First-principles data

alpha-AlLiO2 [R-3m]
functional: HSE06 with spin-orbit coupling
difference between the direct and fundamental band gaps (HSE06+SOC): 0.10 eV
decrease in the HSE06 bandgap on including SOC: 0.00 eV

orthorhombic NbAgRb2Te4 [Fddd]
functional: HSE06 with spin-orbit coupling
difference between the direct and fundamental band gaps (HSE06+SOC): 0.12 eV
decrease in the HSE06 bandgap on including SOC: 0.08 eV

cubic ordered In0.75Al0.25As [P-43m]
functional: HSE06 with spin-orbit coupling
difference between the direct and fundamental band gaps (HSE06+SOC): 0.00 eV
decrease in the HSE06 bandgap on including SOC: 0.12 eV

tetragonal InS [I4/mmm]
functional: HSE06 with spin-orbit coupling
difference between the direct and fundamental band gaps (HSE06+SOC): 1.04 eV
decrease in the HSE06 bandgap on including SOC: 0.00 eV